As measured, SnS2 (hexagonal, P-3m1) has a band gap of 2.3 eV. vdW-DF gives tin disulfide (space group Pbcn, orthorhombic) a calculated band-gap energy of 0.00 eV.

PBEsol predicts that Ga3AlN3P (space group R3m, rhombohedral) has a bulk modulus of 149 GPa.

r2SCAN predicts that CuAlSnS4 (space group I-4, tetragonal) has an average volume per atom of 21.7 Å³ per atom.

HSE06 predicts that Cs2MoF5 (space group P4/mmm, tetragonal) (remark: not the ground state) has a lowest ω_opt(Γ) (< 0 if imaginary) of 38.26 cm^-1.

HSE06 predicts that HfPt2Ni (space group I4/mmm) has a calculated band-gap energy of 0.00 eV.

CHGNet 0.3.0 (machine-learned potential) predicts that L12 Pt3Al ((110) in-plane biaxial strain of -0.8%) (remark: without LO-TO splitting) has a highest Γ-point phonon frequency of 209 cm^-1.

As measured, unstrained Mn3Rh (cubic, Pm-3m) has an ordered moment of 3.5 μB (for Mn, 4.2 K). PBEsol gives Mn3Rh (space group Pm-3m, cubic) ((001) in-plane biaxial strain of +2.25%) (remark: doubtful) a mean density of states in a window of roughly ±0.2 eV centred on EF of 0.869 states/eV per atom, a ⟨vF⟩ of 3.692 10⁵ m/s, a spin polarisation near the Fermi level of -18.37 %, a maximum site-projected spin moment of 2.499 μB, an E_strain of -103.7 meV per atom and a mean biaxial stress (tension positive) of 0.863 GPa.

r2SCAN+rVV10 gives Zr3IrRh2Zn3 (space group P-62m) a mean density of states in a window of roughly ±0.2 eV centred on EF of 0.743 states/eV per atom.

PBEsol gives Ga3AsSb2 (space group Imm2, orthorhombic) a ΔHf of -0.17 eV atom⁻¹.

r2SCAN gives Ti4MoWAl6 (space group C2/m, monoclinic) (+1.6% [010] uniaxial strain) a mean density of states in a window of roughly ±0.4 eV centred on EF of 0.570 states/eV per atom, an E_strain of 1.623 meV per atom and a longitudinal stress in uniaxial tension (+) or compression (−) of 2.506 GPa.

HSE06 predicts that LuSeF (space group Cmcm, orthorhombic) has a calculated band-gap energy of 3.53 eV.

HSE06 predicts that CaAu2AgZn2 (space group P-3m1, trigonal) ((0001) in-plane biaxial strain of -1%) has an average volume per atom of 19.4 Å³ per atom.